Simulation summary

| crystal | system | method | remark | thermochemical threshold energy at 0 K [eV] |
|---|---|---|---|---|
| the gas-phase ion-pair formation e⁻ + B(SiCl3)Cl2 → BCl2⁺ + SiCl3⁻ + e⁻ | - | PBE0-D3(BJ)//ωB97X-D3(BJ) | not checked against measurements | 8.24 |
| gas-phase As(OH)⁺ production via e⁻ + As(OH)2 → As(OH)⁺ + OH + 2e⁻ | - | PBE0-D3(BJ)//ωB97X-D3(BJ) | not checked against measurements | 11.94 |
| O⁻ + PF2⁺ ion-pair channel of gas-phase POF2 under electron impact | - | CCSD(T)//ωB97X-D3(BJ) | not checked against measurements | 12.53 |
| dissociative electron attachment to gas-phase ZrF(OH)3 producing ZrF(OH)2⁻ and OH | - | B2GP-PLYP-D3(BJ)//ωB97X-D3(BJ) | not checked against measurements | 4.95 |
| the gas-phase dissociative electron attachment e⁻ + NOI → NI + O⁻ | - | B2GP-PLYP-D3(BJ)//ωB97X-D3(BJ) | not checked against measurements | 4.04 |
| gas-phase dissociative ionization e⁻ + TiF4(PMe3) → TiF3(PMe3) + F⁺ + 2 e⁻ | - | PBE0-D3(BJ)//ωB97X-D3(BJ) | not checked against measurements | 22.63 |
| gas-phase dissociative ionization e⁻ + C4F10 → n-C4F9⁺ + F + 2 e⁻ | parent molecule: decafluorobutane | PBE0-D3(BJ)//ωB97X-D3(BJ) | - | 14.10 |
| gas-phase ion-pair formation e⁻ + ScMe → Sc⁺ + CH3⁻ + e⁻ | - | B2GP-PLYP-D3(BJ)//ωB97X-D3(BJ) | not checked against measurements | 8.70 |
| WFCl4⁺ + F + 2e⁻ channel in electron ionization of gaseous WF2Cl4 | - | ωB97M-V//ωB97X-D3(BJ) | not checked against measurements | 12.59 |
| gas-phase dissociative ionization e⁻ + IrCp(CO)(N2) → IrCp(N2)⁺ + CO + 2 e⁻ | - | B2GP-PLYP-D3(BJ)//ωB97X-D3(BJ) | not checked against measurements | 9.71 |
| dissociative electron attachment to gas-phase SnH2(OH2) producing SnH2⁻ and H2O | - | ωB97M-V//ωB97X-D3(BJ) | not checked against measurements | -0.65 |
| the gas-phase dissociative electron attachment e⁻ + Si(OMe)2(OEt) → Si(OMe)2 + OEt⁻ | - | ωB97M-V//ωB97X-D3(BJ) | not checked against measurements | 1.03 |
| F⁻ + CFBr2⁺ ion-pair channel of gas-phase CF2Br2 under electron impact | - | r²SCAN-D4//ωB97X-D3(BJ) | not checked against measurements | 9.45 |
| Si(SiCl3)Cl⁺ + Cl + 2e⁻ channel in electron ionization of gaseous Si(SiCl3)Cl2 | - | B2GP-PLYP-D3(BJ)//ωB97X-D3(BJ) | not checked against measurements | 11.86 |
| the gas-phase dissociative electron attachment e⁻ + SH(OEt) → SH + OEt⁻ | - | CCSD(T)//ωB97X-D3(BJ) | not checked against measurements | 0.89 |
| gas-phase dissociative electron attachment e⁻ + ZrCl(OMe)2 → Zr(OMe)2⁻ + Cl | - | ωB97M-V//ωB97X-D3(BJ) | not checked against measurements | 4.81 |
| gas-phase ion-pair formation e⁻ + Ru(PhEt)(dmbd) → Ru(dmbd)⁻ + PhEt⁺ + e⁻ | PhEt: ethylbenzene, dmbd: 2,3-dimethylbutadiene | PBE0-D3(BJ)//ωB97X-D3(BJ) | not checked against measurements | 11.23 |
| gas-phase ion-pair formation e⁻ + BEt3 → BEt2⁺ + C2H5⁻ + e⁻ | - | PBE0-D3(BJ)//ωB97X-D3(BJ) | not checked against measurements | 10.40 |
| gas-phase dissociative electron attachment e⁻ + SiCl2(NMe2)2 → SiCl(NMe2)2 + Cl⁻ | - | B2GP-PLYP-D3(BJ)//ωB97X-D3(BJ) | not checked against measurements | 1.36 |
| dissociative ionization of gaseous IrHCl into IrH + Cl⁺ + 2 e⁻ by electron impact | - | PBE0-D3(BJ)//ωB97X-D3(BJ) | not checked against measurements | 16.35 |
| gas-phase dissociative electron attachment e⁻ + Ni(EtCp)(OH) → Ni(OH) + EtCp⁻ | - | PBE0-D3(BJ)//ωB97X-D3(BJ) | not checked against measurements | 1.82 |
| gas-phase SbH2⁺ production via e⁻ + SbH2(NCO) → SbH2⁺ + NCO + 2e⁻ | - | r²SCAN-D4//ωB97X-D3(BJ) | not checked against measurements | 11.92 |
| the gas-phase ion-pair formation e⁻ + Si(OMe)2(OEt) → Si(OMe)(OEt)⁺ + OCH3⁻ + e⁻ | - | r²SCAN-D4//ωB97X-D3(BJ) | not checked against measurements | 9.64 |
| electron-attachment-induced fragmentation of vapor-phase SbH2I into SbHI⁻ and neutral H | - | CCSD(T)//ωB97X-D3(BJ) | not checked against measurements | 0.85 |
| gas-phase dissociative electron attachment e⁻ + AlEt → Al⁻ + C2H5 | - | r²SCAN-D4//ωB97X-D3(BJ) | not checked against measurements | 1.90 |
| electron-attachment-induced fragmentation of vapor-phase GeFI2 into GeFI⁻ and neutral I | - | B2GP-PLYP-D3(BJ)//ωB97X-D3(BJ) | not checked against measurements | -0.48 |
| dissociative attachment of a free electron to an isolated YF molecule producing Y and F⁻ | - | ωB97M-V//ωB97X-D3(BJ) | not checked against measurements; an atom's spin-orbit lowering may be too small | 3.53 |
| dissociative ionization of gaseous GaHCl2 into GaHCl + Cl⁺ + 2 e⁻ by electron impact | - | B2GP-PLYP-D3(BJ)//ωB97X-D3(BJ) | not checked against measurements | 17.20 |
| gas-phase dissociative electron attachment e⁻ + Mg(tBu)Cl → Mg(tBu)⁻ + Cl | - | CCSD(T)//ωB97X-D3(BJ) | not checked against measurements | 3.76 |
| the gas-phase dissociative ionization e⁻ + CF3CF2CH3 → C2F5 + CH3⁺ + 2 e⁻ | parent molecule: 1,1,1,2,2-pentafluoropropane | PBE0-D3(BJ)//ωB97X-D3(BJ) | - | 14.06 |
| gas-phase dissociative electron attachment e⁻ + PhCF3 → Ph⁻ + CF3 | parent molecule: trifluoromethylbenzene | PBE0-D3(BJ)//ωB97X-D3(BJ) | not checked against measurements | 3.62 |
| dissociative ionization of gaseous SnBrI3 into SnBrI2 + I⁺ + 2 e⁻ by electron impact | - | ωB97M-V//ωB97X-D3(BJ) | not checked against measurements | 12.55 |